{"formula": "Bi2I5Br", "sg": "P1, #1", "xc": "r²SCAN+D3(BJ)", "average volume per atom [A^3/atom]": 42}
{"formula": "Ta6W5Co", "sg": "Immm, #71", "xc": "HSE06", "enthalpy of formation [eV/atom]": 0.0}
{"formula": "rock-salt InSe(0 0 1)", "sg": "Fm-3m, #225", "case": "14.5 Å thick film", "xc": "vdW-DF-cx", "mean density of states in a window of roughly ±0.2 eV centred on E_F [states/eV per atom]": 0.452}
{"formula": "V2NbTa2C5", "sg": "R3m, #160", "xc": "SCAN+rVV10", "mean density of states in a window of roughly ±0.4 eV centred on E_F [states/eV per atom]": 0.429}
{"formula": "CrSeBr", "sg": "P3m1, #156", "case": "V_{Cr}[0] center, 27-atom supercell", "xc": "PBEsol+DMFT", "highest long-lived on-site d-electron moment in the paramagnetic (PM) phase [Bohr magnetons]": 3.275, "largest instantaneous d-shell moment m_inst [Bohr magnetons]": 3.478}
{"formula": "Ta2Ru5Al3", "sg": "P-1, #2", "case": "Al_{Ru}[0] center (site 2 of 3), 30-atom cell, chemical potentials of the pure elements", "xc": "HSE06", "remark": "doubtful: it includes the strain energy of another functional's geometry", "defect formation enthalpy ΔH_f [eV]": 1.1}
{"formula": "alpha′-Ag3In", "case": "Bi_{In} center, site fraction 1/8", "xc": "r²SCAN", "remark": "doubtful", "mean density of states in a window of roughly ±0.4 eV centred on E_F [states/eV per atom]": 0.316}
{"formula": "Mg3YSc3", "case": "(0001) thin film, with a thickness of about 13 Å, orientation given in the ordered crystal's own axes", "xc": "HSE06", "calculated E_gap [eV]": 0.0}